We ran r2SCAN + Landauer transport on the Sn-decorated Σ5 (210)[001] symmetric tilt grain boundary in bcc Mo (replacing Mo, 1.13 solute atoms per nm²) (remark: this method missed its lab check on pure metals' clean boundaries; may not be converged) and found that its change in specific resistance relative to the clean grain boundary is 0.043 fΩ m², its ASR (area-specific resistance) is 0.988 fΩ m², its mean electron reflectance is 54.5 % and its Landauer conductance per unit area is 0.5514 ×10¹⁵ S/m².
When Mn at the Σ = 9 (114)[11̄0] symmetric tilt grain boundary in fcc Cu (replacing Cu, 0.92 solute atoms per nm²) is calculated with PBEsol + Landauer transport (remark: the same calculation in r2SCAN missed its lab check on pure metals' clean boundaries; a lower structure may exist; what a magnetic solute adds depends strongly on the functional; may not be converged), the change in specific resistance relative to the clean grain boundary is 0.039 fΩ m², the ASR (area-specific resistance) is 0.157 fΩ m², the mean electron reflectance is 15.1 % and the Landauer conductance per unit area is 0.9639 ×10¹⁵ S/m².
We ran LAK + Landauer transport on the C-decorated (213̄1) twin boundary of hcp-Ru (interstitial segregant, 3.21 atoms/nm² of boundary) (remark: the same calculation in r2SCAN missed its lab check on pure metals' clean boundaries; may not be converged) and found that its change in specific resistance relative to the clean grain boundary is -0.062 fΩ m², its ASR (area-specific resistance) is 0.717 fΩ m², its mean electron reflectance is 52.1 % and its Landauer conductance per unit area is 0.7270 ×10¹⁵ S/m².
When the S impurity in the coherent twin boundary (Σ3 [11̄0](111) symmetric tilt) of FCC Rh (replacing Rh, 1.33 solute atoms per nm²) is calculated with LAK + Landauer transport (remark: the same calculation in r2SCAN missed its lab check on pure metals' clean boundaries; may not be converged), the change in specific resistance relative to the clean grain boundary is 0.0991 fΩ m², the ASR (area-specific resistance) is 0.166 fΩ m², the mean electron reflectance is 27.1 % and the Landauer conductance per unit area is 1.631 ×10¹⁵ S/m².